* L10 FeNi (space group P4/mmm), at 3 GPa: PET-OMat-S (machine-learned potential) (remark: without LO-TO splitting) highest optical phonon frequency at Γ 294 cm⁻¹